{"formula": "gaseous Al(NMe2)3", "case": "name: tris(dimethylamido)aluminium", "xc": "CCSD(T)//ωB97X-D3(BJ)", "remark": "not checked against measurements; the ion is at best metastable", "EA_ad [eV]": -0.22, "vertical detachment energy of the anion [eV]": 0.60}
{"formula": "gaseous MnCp(CO)(NCMe)", "case": "name: (acetonitrile)(carbonyl)(cyclopentadienyl)manganese", "xc": "r2SCAN-D4//ωB97X-D3(BJ)", "remark": "not checked against measurements; a ground state's spin is unsure; the ion may have a lower form", "adiabatic electron affinity (anion optimises to a rearranged structure) [eV]": 1.04}